First-principles data

CuAl2 (copper dialuminide) [I4/mcm, No. 140], randomly distributed substitutional Ga on Al sites, 6.2 defects per 100 lattice sites, i.e. 9% of the Al sublattice
functional: PBEsol
d_min(Ga–Ga): 2.65 angstrom
shortest Ga–Cu distance: 2.55 angstrom
shortest Ga–Al distance: 2.65 angstrom
d_min(Cu–Cu): 2.40 angstrom
shortest Cu–Al distance: 2.53 angstrom
d_min(Al–Al): 2.69 angstrom